crystal  theory  remark  single-path hop rate of a step-attached adatom along the step foot at 25 °C [s⁻¹]  single-path hop rate of a step-attached adatom along the step foot at 100 °C [s⁻¹]  single-path hop rate of a step-attached adatom along the step foot at 250 °C [s⁻¹]  single-path hop rate of a step-attached adatom along the step foot at 400 °C [s⁻¹]
a single Fe adatom at a close-packed step of fcc Co(100)  transition-state theory on RPBE  the same calculation in r2SCAN+rVV10 missed its lab check on barriers  3.6e+07  3.5e+08  4.8e+09  2e+10